crystal  symmetry  functional  result
Ca4SnGeP4  Cm, no. 8  HSE  computed energy gap 0.7 eV
InNiSb  F-43m, no. 216  GGA-PBEsol  C44 32.60 GPa; intraband plasma frequency ωp (isotropic average) 5.277 eV; ρ0λ averaged over transport directions 13.83 10⁻¹⁶ Ω m²; νH 0.328; vL (polycrystal) 4.199 km/s; transverse sound velocity vt of the polycrystalline aggregate 2.126 km/s